Simulation summary

compound; space group; case; functional; result
AlSiPo; R-3m; -; DFT (r2SCAN); enthalpy of formation -0.1 eV per atom
FeRh6In3; P21/m; (10-1) surface; DFT (r2SCAN); work function 4.5 eV
K2MnV2O7; P-421m; -; r2SCAN+U; enthalpy of formation -2.4 eV per atom
Te2O5; P21; Sb on Te's site; the study of a defect (r2SCAN, along one configuration coordinate); "Huang-Rhys factor of the defect 27.9; room-temperature spectral width of the acceptor emission 0.672 eV"